Calculated properties

CsAgZn12Al2 in Amm2, orthorhombic
functional: r2SCAN+rVV10
D_calc: 6.16 g/cm³
E_compound − E_competing phases: 47 meV per atom
E_coh: 1.97 eV/atom
electronic DOS g(E_F): 0.21 per eV per atom

ZnRhO3 in R-3, rhombohedral
functional: r2SCAN
D_calc: 6.82 g/cm³
E_compound − E_competing phases: 111 meV per atom
E_coh: 4.18 eV/atom
electronic DOS g(E_F): 0.49 per eV per atom

Pb2BeSi2O7 in P-421m
functional: r2SCAN
D_calc: 6.31 g/cm³
E_compound − E_competing phases: 33 meV per atom
E_coh: 5.67 eV/atom

Mo4PdHg in Pmma, orthorhombic
functional: r2SCAN
D_calc: 11.77 g/cm³
E_coh: 4.45 eV/atom
electronic DOS g(E_F): 0.621 per eV per atom

Li2PbW3O12 in C2/c, monoclinic
functional: r2SCAN+U
D_calc: 7.42 g/cm³
E_compound − E_competing phases: 37 meV per atom

LiGeSi2As3 in P63/m
functional: r2SCAN+rVV10
D_calc: 3.49 g/cm³
E_compound − E_competing phases: 33 meV per atom
E_coh: 3.71 eV/atom

CrB6O12 in R-3, rhombohedral
functional: r2SCAN+rVV10
D_calc: 2.83 g/cm³
E_compound − E_competing phases: 171 meV per atom
E_coh: 6.21 eV/atom

MnZn5Sn5SiSb3As9 in P1
functional: r2SCANh
D_calc: 5.40 g/cm³
E_compound − E_competing phases: 32 meV per atom

Zr6Pt7Ga16 in Fm-3m, cubic
functional: r2SCAN
D_calc: 10.27 g/cm³
E_compound − E_competing phases: 130 meV per atom
E_coh: 4.77 eV/atom
electronic DOS g(E_F): 0.53 per eV per atom

ZrRuTe in F-43m
functional: r2SCAN
D_calc: 8.53 g/cm³
E_coh: 5.58 eV/atom

Pt4Ge in I4/m, tetragonal
functional: r2SCAN
D_calc: 18.26 g/cm³
E_compound − E_competing phases: 153 meV per atom
E_coh: 5.40 eV/atom
electronic DOS g(E_F): 0.80 per eV per atom

Zn20BeS20 in P1, triclinic
functional: r2SCAN
D_calc: 4.06 g/cm³
E_compound − E_competing phases: 50 meV per atom
E_coh: 3.17 eV/atom